{"compound": "C14H12CdN6O2S2", "space_group": "P21/c", "method": "r²SCAN+rVV10", "conduction-band effective mass at 9° from the c axis [m0]": 4.0, "conduction-band effective mass 9° off the bc-plane normal [m0]": 11, "conduction-band effective mass along b [m0]": 20}
{"compound": "RbGdHgS3", "space_group": "Cmcm", "method": "r²SCAN+rVV10", "nearest-neighbour Hg–S distance [angstrom]": 2.46, "nearest-neighbour Gd–S distance [angstrom]": 2.81, "nearest-neighbour Rb–S distance [angstrom]": 3.31}
{"compound": "tetragonal C10H6Cl6HgN2", "space_group": "P-4b2", "method": "r²SCAN+rVV10 shifted to the HSE06 gap", "no(589 nm)": 1.94, "nc(589 nm)": 1.70}
{"compound": "monoclinic GaSe2", "space_group": "Pm", "method": "r²SCAN+rVV10 shifted to the HSE06 gap", "zero-frequency electronic refractive index": 2.81, "optical dielectric constant": 7.92, "n(589 nm)": 3.03, "zero-frequency electronic birefringence Δn(0)": 0.412, "optical birefringence at 589 nm": 0.698, "direct absorption onset at α = 1 μm⁻¹ [eV]": 1.04}
{"compound": "orthorhombic WNi3Rh4", "space_group": "Pmma", "method": "r2SCAN", "volume per atom [A^3/atom]": 13}
{"compound": "orthorhombic Sb2Se3", "space_group": "Pnma", "method": "r²SCAN+rVV10", "conduction-band effective mass along b [m0]": 0.11, "me* along a [m0]": 0.22, "conduction-band effective mass along c [m0]": 0.30, "lab value": "electron mass 2.2 m_e"}
{"compound": "tetragonal Sn2SbTe", "space_group": "I41/amd", "method": "r²SCAN+rVV10", "reflectance at 450 nm [%]": 78, "reflectance at 550 nm [%]": 74, "reflectance at 633 nm [%]": 75, "reflectance at 650 nm [%]": 75}
{"compound": "tetragonal V5Cr3", "space_group": "P4/mmm", "method": "r2SCAN", "partial DOS of V 3d states at EF per eV and V atom": 0.91, "partial DOS of Cr 3d states at EF per eV and Cr atom": 0.72}
{"compound": "monoclinic CsZnZrTe3", "space_group": "P21/m", "method": "r²SCAN+rVV10", "max. atomic-sphere spin moment ms [μ_B]": 0.58}
{"compound": "tetragonal Ti2Ni9Ge", "space_group": "P4/mmm", "method": "r2SCAN", "volume-normalized absorption cross section of a small nanosphere in water (400–700 nm) [μm²/μm³]": 10, "volume-normalized absorption cross section of a small nanosphere in water (700–1350 nm) [μm²/μm³]": 2.1}
{"compound": "monoclinic LiAc2PdO6", "space_group": "P21/c", "method": "r2SCAN", "calculated band gap Eg [eV]": 0.0}
{"compound": "triclinic CuAu2PS4", "space_group": "P1", "method": "r²SCAN with spin–orbit coupling", "SOC-induced valence-band spin splitting [meV]": 15, "α (VB spin splitting) [eV Å]": 0.19, "spin-splitting energy ΔE (CB) [meV]": 25, "coefficient α of the linear-in-k spin splitting in the conduction band [eV Å]": 0.53}
{"compound": "triclinic V2(PO4)3", "space_group": "P-1", "method": "r²SCAN+U", "calculated smallest valence-to-conduction band separation at the same k-point [eV]": 0.76}
{"compound": "trigonal SmPu2O6", "space_group": "P-3m1", "method": "r2SCAN", "nearest-neighbour Pu–O distance [angstrom]": 2.15, "nearest-neighbour Sm–O distance [angstrom]": 2.40}
{"compound": "tetragonal ScZr2Ge2", "space_group": "P4/mbm", "method": "r2SCAN", "volume per atom [A^3/atom]": 20}
{"compound": "monoclinic Rb2Sc2HfS6", "space_group": "C2/m", "method": "r²SCAN+rVV10", "energy above the ground-state hull [meV/atom]": 0.0, "cohesive energy [eV/atom]": 5.21, "theoretical density [g/cm³]": 3.74, "E_form (SOC) [eV/atom]": -2.009}